compound  symmetry  method  remark  enthalpy of mixing ΔH_mix from the I4/mmm end members Cs2AgAuF6 and Cs2AgAuCl6 [meV per atom]
Cs2AgAuCl2F4  Fmmm  SevenNet-l3i5+D3(BJ) (machine-learned potential)  doubtful: the cell and its end members may not have kept one structure  32.07